At the PBEsol level, tetragonal MoPt5Cu4(1 1 0) surface (space group P4/mmm) (3.9 Å thick film) shows a surface energy per unit area of 2.3 J/m^2.
At the rMS-RPBEl level, a Be(In) center (11-fold site) in trigonal Pt2In3 (space group P-3m1) (1 out of 18) (remark: doubtful) shows a ΔE_sub of 0.7 eV.
At the PBEsol level, a (100)-cut slab of SrZn2Al2 (approximately 8 Å thick, indexed in the ordered unit cell, with Si on the outermost Al sites) shows a ⟨dNN⟩ of 2.702 Å, a thickness t measured between outermost atomic centres of 6.513 Å and a separation between a replacement atom and the closest atom in the rest of the thin film of 2.513 Å.
At the HSE06 level, tetragonal ordered IrIn0.2Al0.8 (space group P4/mmm) shows a DOS within ~0.2 eV of EF of 0.188 states/eV per atom.